Calculated properties

[r2SCANh] CuCd16Ge8Si8P31 (P1): ΔHf = -0.21 eV per atom
[r2SCAN] Zr2TiN4 (Pnma), (1 0 0) facet: specific surface energy = 1.51 J m⁻²
[optB88-vdW] Li2H4TeO6 (C2/m): density = 3.61 g/cm3, energy above the convex hull of competing phases = 1 meV/atom
[r2SCAN] W2Ru5BeB2 (P4/mbm): density = 12.70 g/cm3, energy above the convex hull of competing phases = -63 meV/atom, atomization energy per atom = 6.68 eV per atom, DOS at EF = 0.32 per eV per atom
[HSE06+D3] AlGeSe (P-3m1): calculated VBM–CBM gap = 1.08 eV
[r2SCAN+U] LiCoP2O7 (P21), (0 0 1) facet, on: anion: H adsorption energy at an anion site = -2.56 eV
[r2SCAN] Pr3Sm2Ge3 (I4cm): bulk modulus B = 46 GPa
[r2SCAN0] Sr15Be(O2)16 (Cm): density = 4.58 g/cm3, energy above the convex hull of competing phases = 61 meV/atom
[r2SCAN] Sr7Ca2O9 (P2/m): density = 4.61 g/cm3, energy above the convex hull of competing phases = 66 meV/atom, atomization energy per atom = 5.31 eV per atom
[PBEsol] Hf3InB5 (P-6m2): total magnetic moment per atom = 0.00 Bohr magnetons per atom
[r2SCAN] SrAl2Te2S2 (R-3m): ΔHf = -1.27 eV per atom
[r2SCAN] NdGaN2 (I-42d), (1 1 0) facet: specific surface energy = 1.15 J m⁻²